DFT results

| Crystal | Symmetry | Functional | Remark | ΔEf [eV per atom] | experimental value |
|---|---|---|---|---|---|
| La2Pd2In | P4/mbm, no. 127 | DFT-HSE06 | doubtful: it includes the strain energy of another functional's geometry | -1.0 | - |
| V3CrAl2C2 | P3m1, no. 156 | PET-OMat-S (machine-learned potential) | - | -0.5 | - |
| AuCuPdSn | Ama2 | PET-OMAD-S (machine-learned potential) | - | -0.2 | - |
| SnO2 | P-3m1, no. 164 | PBEsol+D3(BJ) | doubtful: it includes the strain energy of another functional's geometry | -1.6 | SnO2 (tetragonal, P42/mnm): formation enthalpy = -577.63 kJ/mol (298 K) |
| Al2ZrO5 | Cmcm, no. 63 | DFT-r2SCAN | - | -3.4 | - |
| Al3B5N6Sb2 | Pm | optPBE-vdW | doubtful: it includes the strain energy of another functional's geometry | -0.3 | - |
| Zr3S3Se2Te | P3m1, no. 156 | HSE06+D3(BJ) | doubtful: it includes the strain energy of another functional's geometry | -1.6 | - |
| La2Co2Si | R-3m, no. 166 | DFT-r2SCAN | - | -0.3 | - |
| CsIBr6 | R-3, no. 148 | DFT-HSE06 | - | -0.5 | - |
| Cd3HgZn6S10 | Pm, no. 6 | DFT-PBEsol | - | -0.7 | - |
| Ca8Zn6AlCd | Cmmm, no. 65 | DFT-PBEsol | - | -0.2 | - |
| LaBiTe | P4/nmm, no. 129 | DFT-PBEsol | - | -1.2 | - |
| Mn4GaSn3 | R3 | SevenNet-l3i5 (machine-learned potential) | - | 0.1 | - |
| Pb3Nb2O8 | R-3m, no. 166 | DFT-HSE06 | - | -2.0 | - |
| BaGdGe2 | Cmcm, no. 63 | DFT-PBEsol | - | -0.8 | - |
| TaNb5C3S6 | Cm, no. 8 | r²SCAN+D3(BJ) | - | -1.1 | - |